DFT results

Q: What does r²SCAN give for tin-119 Mössbauer spectra of NiAu$_{2}$Sn$_{2}$ in I4$_{1}$/amd, #141?
A: The Sn isomer shift relative to CaSnO$_{3}$ or SnO$_{2}$ is 2.20 mm/s, the electric quadrupole splitting at the tin nucleus is 1.50 mm/s, the main component V$_{zz}$ of the EFG tensor at Sn is -17.9 ×10²¹ V/m² and the EFG asymmetry parameter η at the Sn site is 0.25.

Q: What does r2SCAN+rVV10 give for Sr$_{3}$AsP in P2$_{1}$/c, #14?
A: The bulk modulus B$_{0}$ is 38 GPa.

Q: What does r2SCAN+rVV10 give for RbCuThSe$_{3}$ in Cmcm, #63?
A: The energy separation ΔE to the next valence band is 0.05 eV.

Q: What does r²SCAN give for BaNiRuAs2 in I-4m2?
A: The bulk modulus B$_{0}$ is 73 GPa.

Task: estimate the r2SCAN + spin-orbit coupling result for Hg3Tl2S2 in Cmmm.
Answer: spin-splitting energy ΔE (VB) 0.00 meV, valence-band linear Rashba/Dresselhaus spin-splitting coefficient 0.00 eV Å, spin splitting Δ$_{CB}$ 0.00 meV and coefficient α of the linear-in-k spin splitting in the conduction band 0.00 eV Å

Q: What does r²SCAN give for PmTm$_{3}$S$_{6}$ in P2$_{1}$/m, #11?
A: The average electron effective mass is 0.70 m_0.

Q: What does r2SCAN+rVV10 give for K$_{3}$Np$_{2}$VSe$_{6}$ in C2/m, #12?
A: The energy above the hull (EAH) is 24 meV atom⁻¹, the E$_{coh}$ is 4.39 eV per atom, the crystal density is 5.54 g/cm³ and the formation energy with SOC is -1.558 eV per atom.

Q: What does r²SCAN give for SrAgP in P6$_{3}$/mmc, #194?
A: The mean Bader charge on strontium atoms is 1.45 e, the mean Bader charge on silver atoms is -0.21 e and the mean Bader charge on phosphorus atoms is -1.25 e.

Task: estimate the r2SCAN+rVV10 shifted to the HSE06 gap result for MgHgZn2Se4 in I-42m.
Answer: calculated blueshift of the absorption onset from the bandgap 0.04 eV, photon energy hν at the 10 per micron onset of direct absorption 3.14 eV, optical absorption coefficient for vertical transitions at a wavelength of 589 nm 2.1 per μm and limiting efficiency of a 0.5-micrometre-thick solar cell based on the direct absorption spectrum 21.6 %

Q: What does r²SCAN give for YNb2Si2 in I4/mmm?
A: The main component V$_{zz}$ of the EFG tensor at Si is 1.03 ×10²¹ V/m² and the EFG asymmetry parameter η at the Si site is 0.00.

Task: estimate the r²SCAN result for CuAu$_{4}$Al in Cmmm, #65.
Answer: ρλ product along the least favorable axis 11.8 ×10⁻¹⁶ Ω m²

Task: estimate the r²SCAN result for Ti2Fe2RhPtAl2 in P-4m2.
Answer: calculated E$_{gap}$ with SO coupling 0.00 eV

Q: What does r²SCAN give for AgAuZn$_{2}$ in Cm, #8?
A: The unscreened free-electron (Drude) plasma energy is 8.28 eV, the minimum unscreened plasma energy over polarizations is 7.64 eV, the plasmonic FOM (−Re ε/Im ε) at 633 nm is 1.2, the solar-weighted absorptance of an optically thick sample is 22 %, the luminous transmittance T$_{lum}$ for a 10 nm thin film is 27 % and the energy width ΔE of the hyperbolic window is 0.00 eV.

Task: estimate the r2SCAN+rVV10 result for RaSrAs$_{6}$ in Cm, #8.
Answer: ε″ (interband, 0.5 eV) 1.7, ε″ (interband, 0.75 eV) 2.2, ε″ (interband, 1 eV) 4.2, ε″ (interband, 1.25 eV) 4.9, ε″ (interband, 1.5 eV) 4.6 and ε″ (interband, 2 eV) 6.1

Q: What does r2SCAN + spin-orbit coupling give for MgAl$_{2}$O$_{4}$ in P3m1, #156?
A: The spin-splitting energy ΔE (VB) is 0.00 meV and the spin splitting Δ$_{CB}$ is 0.00 meV.

Task: estimate the r²SCAN result for Ge$_{13}$Si$_{16}$P$_{3}$ in P1, #1.
Answer: plasma energy 2.04 eV, √⟨v_F²⟩ 3.91 ×10⁵ m/s, resistivity–mean free path product (ρλ) 49.3 ×10⁻¹⁶ Ω m², min. plasma freq. 1.44 eV, plasma frequency along the direction where it is highest 2.50 eV and product of resistivity and electron mean free path along the most favourable axis 35.2 ×10⁻¹⁶ Ω m²